Computed values

crystal & system & functional & remark & result \\
\hline
amorphous In-Zn oxide (In:Zn = 1:5) & Zn atom (bonded to 4 O; 3.11 Å from the defect) at an O vacancy with one H 2.7 Å away (charge -1; as H on metal; the missing O was bonded to 4 Zn; the metals nearest to the vacant site are Zn at 1.6 Å, Zn at 1.7 Å, Zn at 1.7 Å, Zn at 2.8 Å and Zn at 3.1 Å) & LAK on r2SCAN geometries & such values missed their lab check; a learned potential made the glass; metals trap two of the electrons, and in HSE06 such forms are almost never as stable as charge +1 & C_Q(⁶⁷Zn) 14.2 MHz \\
amorphous Ga-Zn oxide (Ga:Zn = 1:1) & Zn atom (bonded to 4 O; 3.26 Å from the defect) at interstitial H (charge +1; as a hydroxyl; nearest metals Zn at 2.4 Å, Zn at 2.5 Å, Zn at 2.5 Å, Ga at 3.0 Å and Zn at 3.0 Å) & r2SCAN meta-GGA & such values missed their lab check; a learned potential made the glass; the sign means little, as η is near 1 & C_Q(⁶⁷Zn) -29.6 MHz; EFG asymmetry parameter η 0.93 \\
amorphous In-Zn oxide (In:Zn = 1:2) & Zn atom (bonded to 4 O at 1.87 to 2.09 Å), defect-free, quenched sample 6 & r2SCAN meta-GGA & such values missed their lab check; a learned potential made the glass & C_Q(⁶⁷Zn) 26.6 MHz; EFG asymmetry parameter η 0.68 \\
amorphous oxide of Ga and Zn in the atomic ratio 1:5 & Zn atom (bonded to 3 O at 1.89 to 1.92 Å), no defects, quench #3 & HSE06 on r2SCAN geometries & such values missed their lab check; a learned potential made the glass & C_Q(⁶⁷Zn) 52.7 MHz \\
amorphous InGaZnO_x (In/Ga/Zn molar ratio 1/3/6) & Zn atom (bonded to 4 O at 1.92 to 2.02 Å), no defects, quench #7 & HSE06 on r2SCAN geometries & such values missed their lab check; a learned potential made the glass & C_Q(⁶⁷Zn) 9.6 MHz \\
amorphous oxide of Ga and Zn in the atomic ratio 1:2 & Zn atom (bonded to 4 O; 3.38 Å from the defect) at an O vacancy (charge 0; the missing O was bonded to 3 Ga and 1 Zn; nearest metals Ga at 1.6 Å, Ga at 1.7 Å, Ga at 2.1 Å, Zn at 2.4 Å and Ga at 3.1 Å) & LAK on r2SCAN geometries & such values missed their lab check; a learned potential made the glass; the sign means little, as η is near 1 & C_Q(⁶⁷Zn) 19.4 MHz \\